atomic Rh adsorbed on Rh(211) precovered with 15.0 O per nm², 1.07 nm² cell by r2SCAN+rVV10//rev-vdW-DF2 (remark: the same calculation in rev-vdW-DF2 missed its lab check on clean surfaces; the surface itself rearranges; the layer rearranges into a higher form than its reference, and a lower one may exist; the search may have missed a lower arrangement of the layer; the slab's lower magnetic state isn't used) -> ΔE_f (reference: Rh(s)) 0.20 eV, adsorption energy relative to that on the clean surface (positive = destabilized) -0.19 eV
O vacancy in amorphous In–W–Zn–O with a cation ratio In:W:Zn of 3:1:2, mean over sites, Fermi level at the conduction band minimum, against ½O2 by DD-PBE0 (remark: a learned potential made the glass; not checked against measurements; single trapped electrons weren't searched, and may be lower in hybrids) -> energy of formation for charge state +2 4.48 eV
H adatom on I-precovered, Al-terminated RuAl(100) (3.7 I/nm²), in-plane cell area 1.07 nm² by rev-vdW-DF2 (remark: this method missed its lab check on clean surfaces) -> ΔE_f (vs. H2(g)) -0.18 eV, adsorption energy relative to that on the clean surface (positive = destabilized) 0.01 eV
CHNH2 on Al-terminated Ni2Al3(10-11) by optB88-vdW//rev-vdW-DF2 (remark: the same calculation in rev-vdW-DF2 missed its lab check) -> E_f [CH4(g)/NH3(g)/H2(g) reference] 0.42 eV
SiHI2 adsorbed on Si-terminated NbSi2(10-12) precovered with 5.2 I per nm², 1.53 nm² cell by optB88-vdW//rev-vdW-DF2 (remark: the same calculation in rev-vdW-DF2 missed its lab check on clean surfaces; the surface itself rearranges) -> E_f [HI(g)/SiH4(g)/H2(g) reference] -2.08 eV
CH3CH(CH3)NCHCH adsorbed on Ni/Si-terminated NiSi(010) (axes b < a < c) by optB88-vdW//rev-vdW-DF2 (remark: the same calculation in rev-vdW-DF2 missed its lab check) -> E_f [CH4(g)/NH3(g)/H2(g) reference] 3.07 eV
adsorbed cyclo-CH(O)CH2CH2CHCHCH2CH2CH on the (111) surface of platinum by RPBE//rev-vdW-DF2 (remark: the same calculation in rev-vdW-DF2 missed its lab check) -> E_f [H2O(g)/CH4(g)/H2(g) reference] 10.89 eV
interstitial C near the interface of amorphous Al2O3 on amorphous InGa3Zn2O8, 0.8 Å into the amorphous InGa3Zn2O8 from interface 2, bonded to 1 Ga + 2 O at charge +2, bonded to 1 Ga + 1 In + 1 O at charge 0, Fermi level at the VBM of amorphous InGa3Zn2O8, against graphite by DFT (r2SCAN) (remark: one site in one model; not checked against measurements) -> formation energy for a defect charge of +1 1.21 eV, formation energy for a defect charge of 0 3.27 eV
OH adsorbed on Al/Co-terminated CoAl(110) precovered with 6.6 AlCl per nm², 0.91 nm² cell by RPBE//rev-vdW-DF2 (remark: the same calculation in rev-vdW-DF2 missed its lab check on clean surfaces) -> formation energy ΔE_f with respect to gaseous H2O and H2 -0.08 eV, adsorption energy relative to that on the clean surface (positive = destabilized) 0.22 eV
SiH3SiHSiH3 adsorbed on the mixed cobalt/silicon-terminated (100) face of CoSi already covered with 3.4 CO species per square nanometer, in-plane cell area 1.17 nm² by optB88-vdW//rev-vdW-DF2 (remark: the same calculation in rev-vdW-DF2 missed its lab check on clean surfaces; an adsorbate has partly split) -> formation energy ΔE_f with respect to gaseous SiH4 and H2 -2.72 eV, adsorption energy relative to that on the clean surface (positive = destabilized) 0.34 eV
O interstitial in amorphous In-Zn-O (In:Zn = 5:1), relative to (1/2)O2 with E_F at the CB minimum, site whose relaxed q = 0 state is a peroxy group, bonds in Å: first O to Zn 1.95 and In 2.36, second O to Zn 2.12 and In 2.15 by DFT (r2SCAN) (remark: a learned potential made the glass; not checked against measurements, and a related check on crystals missed; a single hole may be bound too weakly; one site in one model; includes a lasting rearrangement of the glass) -> energy of formation for charge state -1 0.09 eV
Rh(CO)2 adsorbed on the mixed aluminum/rhodium-terminated (110) face of RhAl already covered with 5.9 Al(CH3) species per square nanometer, in-plane cell area 1.01 nm² by RPBE//rev-vdW-DF2 (remark: the same calculation in rev-vdW-DF2 missed its lab check on clean surfaces) -> formation energy relative to Rh(s), CH4(g), H2O(g) and H2(g) 3.35 eV, adsorption energy relative to that on the clean surface (positive = destabilized) 0.52 eV